Computed values

| Crystal | Symmetry | Method | Volume per atom [Å³ per atom] |
|---|---|---|---|
| Cu2GeSeTe2 | Cm | DFT-HSE06 | 25.3 |